Calculated properties

zinc-blende GaAs [No. 216], H(As) defect, q = 0, H displaced into an interstitial–vacancy-like geometry, n_def = 1 × 10²⁰ cm⁻³, T = 300 K, BTE-RTA; HSE06 (partly with r2SCAN force constants) + T-matrix and Boltzmann transport (remark: the same calculation in r2SCAN missed its lab check; from a small supercell, whose images affect the defect strongly; rough, as an atom is too loosely held to be harmonic); frequency up to which the spectral thermal conductivity integrates to 50% of κ_lat 1.7 THz; phonon MFP Λ at κ_cum/κ_L = 50% 31 nm
individual Mo adatom on Ru(0001) in the presence of 0.25 ML of coadsorbed S; RPBE (remark: the same calculation in r2SCAN+rVV10 missed its lab check on metal adatoms; the added element's arrangement is assumed); adatom binding energy relative to the free atom (negative = bound) -4.572 eV
bare C54-phase TiSi2(001), reaction [CH3O]* + Hf(NMe2)4 → NMe2* + [CH3O]Hf(NMe2)3 (Hf(NMe2)4 = tetrakis(dimethylamido)hafnium) at a full inhibitor layer of trimethoxy(propyl)silane (bound by Si(nPr)(OMe)3 → SiC5H13O2* + CH3O*; 1.3 per nm²), supercell area 1.57 nm², p_gas = 10 Pa; transition-state theory on r2SCAN+rVV10 (remark: not checked against measurements; a higher saddle may lie on the way; an unconfirmed saddle; the slab has a lower form; with estimated vibrations); log10 of the prefactor of the reaction from the adsorbed state in s⁻¹ at 250 °C 8.1; log k (base 10, k in s⁻¹) for the surface reaction from the adsorbed state at 250 °C -2.6
NH2/NH-terminated amorphous Si3N4 (4.3 NH2/nm², 4.3 NH/nm²), reaction N-H* + Ru(PhEt)(Et-chd) → N-Ru(Et-chd)(PhEt·H)* (Ru(PhEt)(Et-chd) = (1-ethyl-1,4-cyclohexadiene)(ethylbenzene)ruthenium), slab cell with a surface area of 1.16 nm²; HSE06-D3(BJ)//r2SCAN+rVV10 (remark: r2SCAN+rVV10 missed its lab check on barriers; a lower path may exist; crowded by its periodic images; its edge-sharing tetrahedra may be unusually reactive; one patch of a glass that a learned potential made; the reference surface relaxed to a lower form; the slab has a lower form); saddle-point energy relative to the isolated reactants 0.97 eV
a-InGaO (In:Ga = 2:1), In atom (bonded to 5 O; 3.19 Å from the defect) at interstitial H (charge +1; as a hydroxyl; nearest metals Ga at 2.4 Å, In at 2.7 Å, Ga at 2.8 Å, Ga at 3.0 Å and In at 3.2 Å); DFT-r2SCAN (remark: not checked against measurements; a learned potential made the glass; without the cell's charged background, about 0.2 eV higher per unit of positive charge; with the core hole its sign may differ); initial-state contribution to the In 1s binding energy shift from the average over In atoms in the defect-free film 0.12 eV; initial-state ΔBE(In 1s) vs. the same atom without the defect 0.01 eV
Rh on Ta's site in amorphous TaC, mean over sites; PBEsol on r2SCAN geometries (remark: not checked against measurements; a learned potential made the glass); site-substitution energy against elemental bulk Rh and Ta 1.70 eV
cubic InAs [No. 216], Gd(In) defect, optimal growth conditions for doping, Gd at -3.64 eV and In at -0.72 eV on a chemical-potential scale where the pure elements are 0; r2SCAN+rVV10 with HSE06 band edges (remark: the guest's 4f shell is frozen; not checked against measurements); E_form at the VBM (q = 0) 1.76 eV; formation energy with the Fermi level at midgap 1.76 eV
the gas-phase dissociative electron attachment e⁻ + AlMe2(vinyl) → AlMe(vinyl)⁻ + CH3; r2SCAN-D4//ωB97X-D3(BJ) (remark: not checked against measurements); thermodynamic energy threshold E_thr at 0 K 2.43 eV